Computed values

Crystal & Symmetry & Theory & Remark & Mixing energy relative to BaMgPdZn and BaMgPdCd in the R3m structure [meV per atom] \\
\hline
Cd$_{2}$ZnPd$_{3}$Mg$_{3}$Ba$_{3}$ & Cm, No. 8 & r2SCAN+SOC & doubtful: it includes the strain energy of another functional's geometry & 1.513 \\